Crystal, Symmetry, Case, Theory, Remark, Result
8-formula-unit perovskite BaZrO₃ cell containing 2 Gd in place of Ba and 1 vacant Ba site, -, "most favourable arrangement found, vanishing stress tensor, Pmm2, pseudocubic setting with a ≤ b ≤ c", PBEsol on r2SCAN+rVV10 geometries, not checked against measurements, a-axis Born effective charge averaged over the Zr atoms 5.76 e; average Born effective charge of Zr along the b axis 5.98 e; average Born effective charge of Zr along the c axis 5.88 e; a-axis Born effective charge averaged over the O atoms -2.78 e; average Born effective charge of O along the b axis -2.89 e; average Born effective charge of O along the c axis -2.86 e
Rh(CH₂CHCH₂)₃(a) → Rh(CH₂CHCH₂)₂(a) + CH₂CHCH₂(a) on oxygen-precovered rhodium (111) at 10.2 O nm⁻², -, lateral cell area: 1.57 nm², RPBE//rev-vdW-DF2, "an adsorbed state may be short-lived; the path may rise further; only an estimate, as no saddle converged; the reactant is unbound in this method, so this means little", activation barrier relative to the adsorbed reactant 0.39 eV
reaction ZrCpCl3* + H* → ZrCl3* + CpH* on Al-terminated D023-ZrAl3(110), -, -, RPBE//rev-vdW-DF2, "only an estimate, as no saddle converged", activation barrier with respect to the separately adsorbed reactants 1.92 eV
silicon (Si), "Fd-3m, No. 227", "Ir_Si at a Lomer edge dislocation, Burgers vector 1/2⟨110⟩, line along ⟨110⟩, glide plane (001), core structure: 5/7 ring, one defect per 15.4 Å of line", HSE06 on r2SCAN geometries, "the same calculation in r2SCAN missed its lab check; may be much too strong, as the cell's other dislocations add to the shear; the crystal between the cell's cores is strongly sheared", "defect–dislocation binding energy at E_F = E_V + 0.23 eV, positive for attraction 0.35 eV; defect–dislocation binding energy at E_F = E_V + 0.93 eV, positive for attraction 1.20 eV"